Computed values

CaHgP2O7 (space group P-1)
functional: r2SCAN shifted to the HSE06 gap
zero-frequency electronic refractive index: 1.76
ion-clamped dielectric constant: 3.10
real refractive index (589 nm): 1.78
birefringence Δn at long wavelengths: 0.041
Δn at 589 nm: 0.046
constringence: 46

LiAgCl4 (space group C2/c)
functional: r2SCAN+rVV10 shifted to the HSE06 gap
zero-frequency electronic refractive index: 2.38
ion-clamped dielectric constant: 5.65
real refractive index (589 nm): 3.38
birefringence Δn at long wavelengths: 0.421
Δn at 589 nm: 0.886
direct absorption edge (α = 1 μm⁻¹): 1.83 eV

Ag2BeSnSe4 (space group I-4)
functional: r2SCAN+rVV10 shifted to the HSE06 gap
zero-frequency electronic refractive index: 2.79
ion-clamped dielectric constant: 7.76
real refractive index (589 nm): 3.25
birefringence Δn at long wavelengths: 0.017
Δn at 589 nm: 0.055
direct absorption edge (α = 1 μm⁻¹): 1.56 eV

FrSbF6 (space group R-3)
functional: r2SCAN shifted to the HSE06 gap
zero-frequency electronic refractive index: 1.45
ion-clamped dielectric constant: 2.11
real refractive index (589 nm): 1.46
birefringence Δn at long wavelengths: 0.008
Δn at 589 nm: 0.008
constringence: 87

TlPbSbBr6 (space group P-31c)
functional: r2SCAN+rVV10 shifted to the HSE06 gap
zero-frequency electronic refractive index: 2.23
ion-clamped dielectric constant: 4.97
real refractive index (589 nm): 2.40
birefringence Δn at long wavelengths: 0.014
Δn at 589 nm: 0.008
direct absorption edge (α = 1 μm⁻¹): 2.83 eV

Ba6SeS5 (space group C2/m)
functional: r2SCAN+rVV10 shifted to the HSE06 gap
zero-frequency electronic refractive index: 2.11
ion-clamped dielectric constant: 4.47
real refractive index (589 nm): 2.22
birefringence Δn at long wavelengths: 0.000
Δn at 589 nm: 0.000
constringence: 13

La2MgZnS5 (space group Cmc21)
functional: r2SCAN shifted to the HSE06 gap
zero-frequency electronic refractive index: 2.53
ion-clamped dielectric constant: 6.42
real refractive index (589 nm): 2.70
birefringence Δn at long wavelengths: 0.017
Δn at 589 nm: 0.015
direct absorption edge (α = 1 μm⁻¹): 2.56 eV

TlBiMnF6 (space group P-31c)
functional: r2SCAN+U shifted to the HSE06 gap
zero-frequency electronic refractive index: 1.64
ion-clamped dielectric constant: 2.69
real refractive index (589 nm): 1.67
birefringence Δn at long wavelengths: 0.039
Δn at 589 nm: 0.041
constringence: 32